Simulation summary

rhombohedral lithium tantalate [R3c, #161], LiNbO3 structure, strained along the (0001) normal, in-plane lattice vectors fixed by r2SCAN meta-GGA -> true tensile stress (at 1.2% tensile strain) 3.38 GPa, true tensile stress (at 3% tensile strain) 8.20 GPa, true tensile stress (at 6% tensile strain) 15.2 GPa, true tensile stress (at 9% tensile strain) 21.1 GPa
InP [F-43m], under a constant hydrostatic pressure of 8 GPa, in tension along [111], other stresses relaxed, stress and strain counted from the hydrostatic state by DFT (PBEsol) -> true tensile stress (at 15% tensile strain) 17.4 GPa, true tensile stress (at 17.5% tensile strain) 19.4 GPa, true tensile stress (at 20% tensile strain) 20.7 GPa, true tensile stress (at 22.5% tensile strain) 21.4 GPa, true tensile stress (at 25% tensile strain) 21.6 GPa, true tensile stress (at 27.5% tensile strain) 21.3 GPa
AlN [P63mc], wurtzite structure, in uniaxial strain normal to (11-20), lateral lattice held by RPBE -> true tensile stress (at 18% tensile strain) 40.3 GPa, true tensile stress (at 21% tensile strain) 42.5 GPa
cubic cobalt aluminide [Pm-3m, #221], [111] tensile deformation with full transverse and shear relaxation by r2SCAN meta-GGA (remark: run without spin, though a magnetic state lies lower at the highest stress) -> true tensile stress (at 30% tensile strain) 33.2 GPa, true tensile stress (at 32.5% tensile strain) 32.6 GPa
cubic aluminum [Fm-3m, #225], [111] tensile deformation with full transverse and shear relaxation by DFT (PBEsol) -> true tensile stress (at 15% tensile strain) 9.53 GPa
cubic silicon [Fd-3m, #227], [100] tensile test under a steady hydrostatic tensile preload of 2 GPa, otherwise free to deform, stress and strain zeroed after preloading by RPBE -> true tensile stress (at 30% tensile strain) 24.0 GPa, true tensile stress (at 32.5% tensile strain) 22.9 GPa
hexagonal zinc oxide [P6_3mc, #186], hexagonal wurtzite, tensile loading parallel to [0001], cell otherwise free to deform by DFT (PBEsol) -> true tensile stress (at 1% tensile strain) 1.49 GPa, true tensile stress (at 2.5% tensile strain) 3.89 GPa, true tensile stress (at 5% tensile strain) 8.21 GPa, true tensile stress (at 7.5% tensile strain) 12.9 GPa, true tensile stress (at 10% tensile strain) 17.6 GPa, true tensile stress (at 12.5% tensile strain) 22.2 GPa
cubic nickel monoaluminide [Pm-3m, #221], relaxed [100] tensile loading at a fixed hydrostatic pressure of 8 GPa, with the pressurized crystal as the stress and strain reference by DFT (PBEsol) (remark: past the first instability in r2SCAN) -> true tensile stress (at 55% tensile strain) 50.0 GPa, true tensile stress (at 57.5% tensile strain) 50.8 GPa, true tensile stress (at 60% tensile strain) 51.2 GPa, true tensile stress (at 62.5% tensile strain) 51.2 GPa, true tensile stress (at 65% tensile strain) 51.0 GPa, true tensile stress (at 67.5% tensile strain) 50.3 GPa